compound, space group, system, theory, result
GaCrMoO6, "P4_2nm, No. 102", temperature: 300 K, r2SCAN+U, cubic forces at classical thermal displacements percent of harmonic 14; four phonon percent of heat carrying phonons scattering 6; tunnelling percent of conductivity 7
ordered Sn0.25Ge0.25Si0.5, "I-42d, No. 122", -, r2SCAN meta-GGA, refractive indices for light polarised (across c) 3.773; refractive indices for light polarised (along c) 3.755